Calculated properties

At the r2SCAN meta-GGA level, Sr2BiTaO6 (P4mm) shows an electron effective mass in the ab plane of 1.4 mₑ and an effective electron mass in the c direction of 0.90 mₑ.
According to r2SCAN meta-GGA, Rb$_{2}$KCmF$_{6}$ (P2$_{1}$/c) has a ⟨V$_{Bader}$⟩(Rb) of 27.3 Å^3, a ⟨V$_{Bader}$⟩(K) of 19.5 Å^3, an average QTAIM atomic volume of Cm of 17.9 Å^3 and a ⟨V$_{Bader}$⟩(F) of 18.9 Å^3.
According to r2SCAN meta-GGA, LaPt$_{2}$Al$_{3}$ (P6/mmm) has a ⟨V$_{Bader}$⟩(La) of 21.3 Å^3, a ⟨V$_{Bader}$⟩(Pt) of 29.1 Å^3 and a ⟨V$_{Bader}$⟩(Al) of 10.7 Å^3.
At the r²SCAN+rVV10 level, W$_{2}$MoSe$_{2}$S$_{4}$ (P$\bar{6}$m2) shows an electron effective mass in the ab plane of 0.31 mₑ and an effective electron mass in the c direction of 11 mₑ.